Simulation summary

Task: estimate the GGA-PBEsol result for ZnCaP in C2/m (remark: doubtful).
Answer: average electron effective mass 0.44 m_0

Task: estimate the GGA-PBEsol result for Li2AgAuTiS4 in I222.
Answer: average electron effective mass 0.52 m_0